With PET-OMat-S (machine-learned potential), we obtain for the (100) surface of Zr5Ru [C2/m] (15.4 Å film) a surface energy per unit area of 1.39 J/m^2.